Simulation summary

| crystal | system | functional | remark | lower limit of log10 of the uptake rate on W(110) over that on HfO2 (150 °C) | upper limit of log10 of the uptake rate on W(110) over that on HfO2 (150 °C) |
|---|---|---|---|---|---|
| clean W(110) vs. amorphous HfO₂ with 6.7 OH/nm² | initial uptake of tetrakis(dimethylamido)hafnium after the inhibitor iodoethane (100 Pa; a full layer wherever it stays), precursor pressure of 10 Pa | transition-state theory on optB88-vdW//r2SCAN+rVV10 (no better than guessing on published processes) | r2SCAN+rVV10 missed its lab check on sticking probabilities; first steps on ideal surfaces, not a film's selectivity; one patch of a glass that a learned potential made; the limits are for a further step that takes 1 s or no time; this approach missed its lab check on selectivity; uptake on HfO2 may be too high; uptake on W(110) may be too high | -12.3 | -11.0 |